Relaxed structures from a DFT study of Ru at the Σ3 (110) twist grain boundary in bcc Mo

They can include metastable forms and reference structures, such as a clean host or a free molecule. Learned potentials proposed many of the starting structures, and made any amorphous part.

A bicrystal and its third vector (Mo77Ru), relaxed in r2SCAN:
78
Lattice="7.7178 0 -0.0049 0 5.4573 -0.0044 -1.3126 -1.0536 29.0631" pbc="T T T"
Mo 3.857 1.39 0.01
Mo 3.856 4.119 0.013
Mo 1.273 0.463 0.083
Mo 6.439 2.316 0.078
Mo 1.273 3.193 0.082
Mo 6.439 5.043 0.079
Mo 5.142 0.477 2.273
Mo -0.003 1.387 2.285
Mo 2.572 2.299 2.273
Mo 5.142 3.205 2.272
Mo -0.003 4.115 2.286
Mo 2.571 5.027 2.272
Mo 1.283 0.475 4.501
Mo 3.854 1.387 4.495
Mo 6.426 2.301 4.503
Mo 1.283 3.205 4.5
Mo 3.855 4.116 4.497
Mo 6.425 5.029 4.499
Mo 5.136 0.477 6.729
Mo -0.006 1.387 6.728
Mo 2.571 2.296 6.733
Mo 5.137 3.208 6.726
Mo -0.005 4.116 6.731
Mo 2.571 5.026 6.731
Mo 1.28 0.472 8.959
Mo 3.851 1.398 8.959
Mo 6.422 2.297 8.96
Mo 1.28 3.197 8.953
Mo 3.85 4.118 8.963
Mo 6.422 5.029 8.959
Mo 5.126 0.479 11.177
Mo -0.02 1.38 11.182
Mo 2.564 2.293 11.187
Mo 5.151 3.222 11.202
Mo -0.001 4.107 11.161
Mo 2.565 5.025 11.179
Ru 6.463 -0.384 13.332
Mo 1.278 0.472 13.377
Mo 3.893 1.35 13.415
Mo 6.413 2.323 13.387
Mo 1.237 3.2 13.361
Mo 3.833 4.07 13.445
Mo -0.034 1.265 15.622
Mo 5.144 4.885 15.646
Mo 2.57 0.317 15.717
Mo 5.101 2.179 15.729
Mo 2.553 3.044 15.707
Mo -0.025 3.983 15.659
Mo 1.251 -0.578 17.892
Mo 6.394 0.327 17.896
Mo 3.833 1.225 17.909
Mo 1.252 2.145 17.908
Mo 6.405 3.061 17.896
Mo 3.824 3.963 17.918
Mo 5.116 -0.583 20.125
Mo 2.537 0.323 20.128
Mo -0.036 1.237 20.117
Mo 5.114 2.145 20.13
Mo 2.539 3.052 20.119
Mo -0.036 3.965 20.12
Mo 1.247 -0.589 22.354
Mo 6.394 0.321 22.364
Mo 3.822 1.236 22.354
Mo 1.244 2.14 22.358
Mo 6.396 3.052 22.363
Mo 3.821 3.963 22.359
Mo 5.107 -0.587 24.58
Mo 2.532 0.322 24.572
Mo -0.041 1.236 24.581
Mo 5.107 2.14 24.582
Mo 2.533 3.05 24.569
Mo -0.041 3.964 24.583
Mo 1.252 -0.599 26.776
Mo 6.389 0.319 26.844
Mo 3.806 1.241 26.774
Mo 1.251 2.128 26.779
Mo 6.388 3.048 26.843
Mo 3.807 3.97 26.777
